{"formula": "amorphous HfO2 surface at a coverage of 6.7 F atoms per nm²", "case": "surface Hf atom (bonded to 3 O and 4 F, and to N of the adsorbate; 2.7 Å below the adsorbate-free surface's top heavy atom) beside intact adsorbed aniline, coverage 0.84 per nm²", "xc": "HSE06 ΔSCF on r²SCAN+rVV10 geometries", "remark": "its lab check passed, but had no case like this; one small patch, and a learned potential made the glass; the surface is metastable, as it has a lower form; less sure for a transition metal in a compound", "hafnium 4f7/2 core-electron binding energy shift (ΔCEBE) from the same level in the substrate [eV]": 0.79}